Simulation summary

Calculations on orthorhombic Pd2SiGe [Pmc21, No. 26] with PET-MAD-S 1.6 (machine-learned potential) yield an atomic volume of 15.5 Å³ per atom.